First-principles data

orthorhombic Ti2ZrHfO8 (Pmmm, no. 47) was studied in r²SCAN (remark: doubtful: the cell and its end members may not have kept one structure), where its energy of mixing from HfTiO4 and ZrTiO4 in the Pmmm structure equals 0.487 meV/atom.